First-principles data

Task: estimate the r2SCAN meta-GGA result for LaRhCu (Imma).
Answer: volume 18.3 Å³/atom